Sn2S3Se, neutral Se vacancy in a sheet, 36-atom cell
functional: r2SCAN meta-GGA
height between the outermost atoms: 3.562 Å
mean outward shift of the defect site's first shell of neighbours: 0.097 Å
largest shift of a host atom: 0.583 Å

LiAgTaNbO6 (space group #5)
functional: SevenNet-0 (machine-learned potential)
volume: 13.6 Å³ per atom

ScNbB2 (space group #31)
functional: DFT-LDA
density of states within about 0.2 eV of the Fermi level: 0.599 states/eV per atom

In2Te3 (space group R-3m)
functional: PBEsol+D3
density of states within about 0.2 eV of the Fermi level: 0.273 states/eV per atom

NbSi2, thin (0001)-oriented layer, about 9 Å thick, with Cr for the outermost Nb
functional: r2SCAN meta-GGA
remark: doubtful
work function: 4.45 eV

SiSn (space group P63mc), (11-20) surface, 8.5 Å film, hydrogen-capped
functional: DFT-LDA
remark: doubtful: it includes the strain energy of another functional's geometry
surface energy relative to the bulk and H2 molecules: 0.261 J/m²

Co2SiO4 (space group Fd-3m)
functional: DFT (PBE)
lattice constant a: 8.157 Å
observed: a = 8.138 Å (γ (spinel), 300 K, X-ray diffraction)

InAl4P3As2 (space group #8), neutral P vacancy (site 2 of 3), 30-atom cell
functional: DFT (PBE)
mean outward shift of the defect site's first shell of neighbours: -0.146 Å
largest shift of a host atom: 0.530 Å